Calculated properties

DFT-r2SCAN predicts that YIrZn in Cmcm has a lattice constant a of 4.126 Å, a lattice constant b of 9.894 Å and a lattice constant c of 5.540 Å.
DFT-r2SCAN gives Co2Pt in C2/m a density of states within about 0.2 eV of the Fermi level of 0.820 states/eV per atom, a spin polarisation near the Fermi level of -69.55 % and a largest spin moment on one atom of 2.126 μB.
M11 gives a neutral O vacancy in Sr2YAsO6 in R-3 (30-atom cell) a computed widest gap near the Fermi level of 8.527 eV and a computed gap between filled and empty levels of 8.527 eV.
DFT-PBEsol gives LaYScAlO$_6$ in R3, no. 146 a density of 5.357 g/cm³, a mean distance to the nearest neighbour of 2.020 Å, a lattice constant a of 5.596 Å, a lattice constant c of 13.57 Å, a mean distance from Sc to its 6 nearest neighbours of 2.160 Å and a mean distance from Y to its 6 nearest neighbours of 2.224 Å.
DFT-HSE06 gives a (11-20)-oriented surface of MgScS$_2$ in R-3m, no. 166 (3.6 Å thick film) a computed band gap of 0.00 eV.
DFT-HSE06 predicts that Ag8Cu in P-31m (remark: doubtful: it includes the strain energy of another functional's geometry) has a formation energy of 0.03 eV/atom.
DFT-PBEsol predicts that a (11-20)-oriented surface of Al$_2$NP in R3m, no. 160 (8.7 Å thick film) has an ionization potential of 4.99 eV.
vdW-DF-cx predicts that a (110)-oriented surface of ScZr$_4$Ru$_5$ in P4/mmm, no. 123 (6.8 Å thick film) has a density of states within about 0.2 eV of the Fermi level of 1.022 states/eV per atom.
DFT-PBEsol gives the (110) surface of Sc3BC3 in P4/mmm (4.7 Å film) a work function of 3.67 eV.
HSE12s predicts that a tungsten substitutional on niobium in NbPd$_2$ in Immm, no. 71 (x_W = 11.1%) has a density of states within about 0.4 eV of the Fermi level of 0.493 states/eV per atom.
DFT-r2SCAN predicts that BeCd$_4$S$_5$ in I-4, no. 82 has an elastic constant C33 of 87.76 GPa, an elastic constant C44 of 32.41 GPa, a Poisson's ratio (Hill average) of 0.346, a longitudinal speed of sound in a polycrystal of 4.648 km/s, a transverse speed of sound in a polycrystal of 2.257 km/s and an elastic Debye temperature of 266.6 K.
DFT-r2SCAN gives a sheet of Hf2ZrS4Se2 an electron affinity of 5.05 eV.
DFT-HSE06 gives a (11-20)-oriented surface of CaMgCu$_2$P$_2$ in P-3m1, no. 164 (5.9 Å thick film) an electron affinity of 3.55 eV.
DFT-PBEsol predicts that a (001)-oriented surface of Sr$_2$LaF$_8$ in Immm, no. 71 (6.1 Å thick film) has a surface energy of 0.64 J/m2.
DFT-r2SCAN predicts that CaAu2Al in Cmcm has a volume of 20.8 Å³/atom.
r2SCAN+rVV10 predicts that a neutral vacancy on the silicon sublattice (site 2 of 6) in SnSi$_6$C$_2$Ge$_5$ in P1, no. 1 (28-atom cell, chemical potentials of the pure elements) (remark: doubtful: it includes the strain energy of another functional's geometry) has a formation energy of 1.22 eV.
DFT-r2SCAN predicts that a neutral vacancy on the cobalt sublattice in FeCo$_2$PtNi$_4$ in Pmmm, no. 47 (simulation box of 32 atoms) has a mean outward shift of the defect site's first shell of neighbours of -0.013 Å and a largest shift of a host atom of 0.068 Å.
DFT-PBEsol predicts that L12 MnNi$_3$ in Pm-3m, no. 221 has an elastic constant C44 of 146.9 GPa, a largest spin moment on one atom of 3.054 μB, a Poisson's ratio (Hill average) of 0.280, a longitudinal speed of sound in a polycrystal of 6.181 km/s, a transverse speed of sound in a polycrystal of 3.415 km/s and an elastic Debye temperature of 513.2 K. Experiment gives it an ordered moment of 3.18 μB (for Mn, ordered alloy, average Mn moment).
BEEF-vdW predicts that Cd substituting for Au in Sr3Pt7Au2 in C2/m (1 in 6) (remark: doubtful: it includes the strain energy of another functional's geometry) has a substitution energy of -0.08 eV.
DFT-r2SCAN predicts that a (11-20)-oriented surface of TaSnSe$_2$ in P-6m2, no. 187 (10.2 Å thick film) (remark: doubtful) has a density of states within about 0.2 eV of the Fermi level of 0.404 states/eV per atom.
DFT-r2SCAN predicts that a (0001)-oriented surface of Sc$_4$Ir$_2$Rh in R-3m, no. 166 (21.9 Å thick film) has a computed band gap of 0.00 eV.
DFT-PBEsol gives TiWCoPtSi$_4$ in Cm, no. 8 a volume of 13.7 Å³/atom.
DFT-PBEsol predicts that Mg$_4$Rh$_2$SnGe in P-6m2, no. 187 has a formation energy of -0.46 eV/atom.
DFT-PBEsol gives a (010)-oriented surface of MgGa$_2$GeO$_6$ in C2/c, no. 15 (10.4 Å thick film) an electron affinity of 5.63 eV.